| crystal | space group | case | method | result |
|---|---|---|---|---|
| CrSeS | Imma | (001) surface | r²SCAN | surface energy 0.29 J m⁻² |
| Ac3P2S | Immm | (010) surface | r²SCAN+rVV10 | surface energy 0.79 J m⁻² |
| Ca$_2$HfO$_6$Ti | P2$_1$/c, #14 | - | r²SCAN+U | mass density 5.60 g/cm³; E$_{hull}$ (compound itself excluded from the hull) 10 meV/atom |
| Mn2WSi | Fm-3m | - | r²SCAN+rVV10 | calculated VBM–CBM gap 0.00 eV |